Crystal & Symmetry & System & Theory & Remark & Result & experiment \\
\hline
monoclinic Cl3Ge2La3 & C2/m & - & r²SCAN+rVV10 & - & density 5.00 g/cm³; energy above competing phases 35 meV/atom; cohesive energy 5.00 eV/atom; states at Fermi level 0.30 per eV per atom & - \\
monoclinic Cr6InO24Rb2Tl3 & Cm & - & r²SCAN+rVV10 & - & magnetic moment 0.0 μB per atom & - \\
rhombohedral CaNa4P2 & R-3m & - & r²SCAN+rVV10 & - & magnetic moment 0.0 μB per atom & - \\
cubic PdY & Pm-3m & - & r2SCAN meta-GGA & - & formation energy -0.9 eV per atom & PdY (phase not stated): formation enthalpy = -190 kJ/mol (298 K, high temperature calorimetry) \\
trigonal Ag3BCs2H4 & P3 & - & r²SCAN+rVV10, for the best-conducting or the mean polarisation & - & photon energy at which transitions between bands give an ε2 of 1 for the best-conducting or the mean polarisation 0.45 eV; energy of the lowest plasmon for the best-conducting or the mean polarisation 2.84 eV & - \\
antiperovskite Mg3NSb & - & - & r²SCAN+rVV10 & - & hole mass in the heaviest direction 0.37 mₑ; holes' distance to the next band at their edge 0.00 eV; electrons' least distance to the next band, among the states near their edge 1.57 eV; holes' least distance to the next band, among the states near their edge 0.00 eV; limited density-of-states mass of the electrons 0.50 mₑ & - \\
trigonal As2LaLi2Na & P-3m1 & - & an independent-particle absorption spectrum (r²SCAN, shifted to G0W0's gap) & - & spread of the onset of absorption between polarisations 0.02 eV; limiting solar efficiency of a film 500 nm thick 13.9 %; absorption coefficient at 1064 nm 0.00 per μm; birefringence at 1064 nm 0.022; refractive index at 1064 nm 3.19; computed height of the onset of absorption above the band gap 0.71 eV & - \\
cubic CuLiSb & F-43m & - & r²SCAN, for the best-conducting or the mean polarisation & - & energy of the lowest plasmon for the best-conducting or the mean polarisation 2.54 eV & - \\
Zr2BS & P63/mmc & - & r2SCAN meta-GGA & - & volume 17 Å³ per atom & - \\
orthorhombic CsCuLa2Se4 & Cmcm & - & r²SCAN+rVV10 & - & formation energy -1.8 eV per atom & - \\
cubic F6KLiNi & F-43m & - & r²SCAN+U & - & bulk modulus 44 GPa & - \\
orthorhombic P2Rb2S6 & Immm & - & r²SCAN+rVV10 & - & hole mass in the heaviest direction 10.59 mₑ; holes' distance to the next band at their edge 0.26 eV; electrons' least distance to the next band, among the states near their edge 0.69 eV; least vertical distance from the holes' band to the next, near its edge 0.14 eV & - \\
CsNa4PbSb & R3m & - & r2SCAN meta-GGA & - & formation energy -0.3 eV per atom & - \\
InGa & P4/mmm & no spin & r2SCAN meta-GGA & - & volume 22 Å³ per atom & - \\
orthorhombic Ca2GaSn & Amm2 & - & r2SCAN meta-GGA & - & formation energy -0.7 eV per atom & - \\
BaTh2Se6 & Immm & - & r²SCAN+rVV10, for the best-conducting or the mean polarisation & above a zero of ε1 at 2.29 eV that is too damped to count & energy of the lowest plasmon for the best-conducting or the mean polarisation 10.83 eV & - \\